With rSCAN, we obtain for YBiO3 (R-3) (remark: doubtful: it includes the strain energy of another functional's geometry) an E_f of -2.6 eV per atom.

Calculations on Rb3NbSe2Te2 (#42) with MS1 yield an E_f of -1.0 eV per atom.

Calculations on Nb3B4 (#71) with DFT-PBEsol yield an E_f of -0.9 eV per atom.

Calculations on MnCuGa (#194) with BEEF-vdW (remark: doubtful: it includes the strain energy of another functional's geometry) yield an E_f of -0.1 eV per atom.

With DFT (r2SCAN), we obtain for TaCrP (#189) an E_f of -0.6 eV per atom.

With DFT-PBEsol, we obtain for InGaAl2BSb5 (#8) an E_f of 0.1 eV per atom.

Calculations on Sc4WRu5 (P4/mmm) with hybrid DFT (HSE06) (remark: doubtful: it includes the strain energy of another functional's geometry) yield an E_f of -0.6 eV per atom.

With hybrid DFT (HSE06), we obtain for NiAs-type ScTe (P63/mmc) (remark: doubtful: it includes the strain energy of another functional's geometry) an E_f of -1.3 eV per atom.

Calculations on ordered Hf0.5Zr0.5Pt6Ag (#139) with DFT (r2SCAN) (remark: doubtful: it includes the strain energy of another functional's geometry) yield an E_f of -0.6 eV per atom.

With hybrid DFT (HSE06), we obtain for Ba3Pb5 (#63) (remark: doubtful: it includes the strain energy of another functional's geometry) an E_f of -0.6 eV per atom.

Calculations on LaNiAs2 (#129) with DFT-PBEsol yield an E_f of -0.9 eV per atom.

With MACE-MPA-0 (machine-learned potential), we obtain for RbNa2ReO4 (I-4) an E_f of -1.7 eV per atom.

Calculations on Pd5Sn (#155) with TM yield an E_f of -0.4 eV per atom.

With DFT (r2SCAN), we obtain for Mg2SeTe (R3m) an E_f of -1.2 eV per atom.

With DFT (LDA), we obtain for K2Au4AsPSe8 (#16) (remark: doubtful: it includes the strain energy of another functional's geometry) an E_f of -0.2 eV per atom.

With DFT (r2SCAN), we obtain for wurtzite InSb an E_f of -0.2 eV per atom. In the lab, InSb (zincblende, F-43m) shows a formation enthalpy of -30.5 kJ/mol, or -0.158 eV/atom (300 K).